First-principles data

According to MACE-MPA-0 (machine-learned potential), Cd8Se3STe4 in Pm has a bulk modulus of 37 GPa.